Calculated properties

## Ga4AlN5 (space group I-4)
PET-OMAD-S (machine-learned potential) results
elastic constant C44: 143.8 GPa
Poisson's ratio (Hill average): 0.264
Vickers hardness (empirical estimate): 15.48 GPa
longitudinal speed of sound in a polycrystal: 7.570 km/s
transverse speed of sound in a polycrystal: 4.289 km/s
elastic Debye temperature: 634.6 K

## K$_{3}$AuS$_{2}$ (space group R-3c, No. 167)
PBEsol results
elastic constant C44: 9.77 GPa
highest zone-centre vibration of the computed cell: 348.0 cm⁻¹
Poisson's ratio (Hill average): 0.306
longitudinal speed of sound in a polycrystal: 3.191 km/s
transverse speed of sound in a polycrystal: 1.687 km/s
elastic Debye temperature: 179.0 K

## ScAuPtZn (space group F-43m, No. 216)
PBEsol results
elastic constant C44: 50.22 GPa
Drude plasma energy (mean over directions): 6.745 eV
resistivity times mean free path, ρλ (mean over directions): 8.798 10⁻¹⁶ Ω m²
Poisson's ratio (Hill average): 0.424

## Mg$_{3}$InGe$_{8}$ (space group R-3m, No. 166)
MACE-MPA-0 (machine-learned potential) results
elastic constant C44: 12.95 GPa
Poisson's ratio (Hill average): 0.341
longitudinal speed of sound in a polycrystal: 3.765 km/s
transverse speed of sound in a polycrystal: 1.850 km/s
elastic Debye temperature: 221.0 K

## Mg$_{2}$Pb$_{5}$S$_{4}$Se$_{3}$ (space group R3m, No. 160)
PET-OMat-S (machine-learned potential) results
elastic constant C44: 35.32 GPa
Poisson's ratio (Hill average): 0.289
longitudinal speed of sound in a polycrystal: 3.548 km/s
transverse speed of sound in a polycrystal: 1.933 km/s
elastic Debye temperature: 217.8 K

## KNa$_{4}$I$_{5}$ (space group R-3m, No. 166)
PET-MAD-S 1.6 (machine-learned potential) results
elastic constant C44: 12.35 GPa
Poisson's ratio (Hill average): 0.252
longitudinal speed of sound in a polycrystal: 2.887 km/s
transverse speed of sound in a polycrystal: 1.662 km/s
elastic Debye temperature: 167.8 K

## CdGaAsSe (space group R3m)
PBEsol results
elastic constant C44: 23.02 GPa
Poisson's ratio (Hill average): 0.306
longitudinal speed of sound in a polycrystal: 4.150 km/s
transverse speed of sound in a polycrystal: 2.194 km/s
elastic Debye temperature: 249.3 K

## Pd$_{2}$CuIn (space group I4/mmm, No. 139)
PET-OMat-S (machine-learned potential) results
elastic constant C44: 65.42 GPa
Poisson's ratio (Hill average): 0.347
longitudinal speed of sound in a polycrystal: 4.362 km/s
transverse speed of sound in a polycrystal: 2.114 km/s
elastic Debye temperature: 282.5 K

## Ti$_{3}$GeN$_{2}$ (space group P6$_{3}$/mmc, No. 194)
PET-MAD-S 1.6 (machine-learned potential) results
elastic constant C44: 137.0 GPa
Poisson's ratio (Hill average): 0.250
longitudinal speed of sound in a polycrystal: 7.584 km/s
transverse speed of sound in a polycrystal: 4.379 km/s
elastic Debye temperature: 638.5 K

## SrAu$_{2}$P (space group I-4m2, No. 119)
PET-OMat-S (machine-learned potential) results
elastic constant C44: 16.83 GPa
Poisson's ratio (Hill average): 0.338

## Sn$_{6}$SSe$_{4}$Te (space group P3m1, No. 156)
PBEsol results
elastic constant C44: 50.12 GPa
Poisson's ratio (Hill average): 0.261
longitudinal speed of sound in a polycrystal: 3.950 km/s
transverse speed of sound in a polycrystal: 2.245 km/s
elastic Debye temperature: 249.1 K

## CdZn$_{4}$STe$_{4}$ (space group I-4, No. 82)
Stillinger-Weber (force field) results
elastic constant C44: 31.17 GPa
Poisson's ratio (Hill average): 0.325
longitudinal speed of sound in a polycrystal: 4.338 km/s
transverse speed of sound in a polycrystal: 2.209 km/s
elastic Debye temperature: 244.1 K

## In$_{2}$GaSbAs$_{2}$ (space group I-4m2, No. 119)
PBEsol results
elastic constant C44: 32.46 GPa
Poisson's ratio (Hill average): 0.292
Vickers hardness (empirical estimate): 3.894 GPa
longitudinal speed of sound in a polycrystal: 3.963 km/s
transverse speed of sound in a polycrystal: 2.148 km/s
elastic Debye temperature: 234.2 K

## Sr4PbTe5 (space group I4/m)
MACE-MPA-0 (machine-learned potential) results
elastic constant C44: 15.40 GPa
Poisson's ratio (Hill average): 0.246
longitudinal speed of sound in a polycrystal: 3.495 km/s
transverse speed of sound in a polycrystal: 2.028 km/s
elastic Debye temperature: 200.4 K

## CaMg$_{2}$Sb$_{2}$O$_{8}$ (space group P-3, No. 147)
MACE-MPA-0 (machine-learned potential) results
elastic constant C44: 11.55 GPa
Poisson's ratio (Hill average): 0.369
longitudinal speed of sound in a polycrystal: 5.205 km/s
transverse speed of sound in a polycrystal: 2.372 km/s
elastic Debye temperature: 310.8 K

## Nb$_{4}$Ag$_{3}$ (space group P6/mmm, No. 191)
MACE-MPA-0 (machine-learned potential) results
elastic constant C44: 29.47 GPa
Poisson's ratio (Hill average): 0.369
longitudinal speed of sound in a polycrystal: 4.500 km/s
transverse speed of sound in a polycrystal: 2.052 km/s
elastic Debye temperature: 263.6 K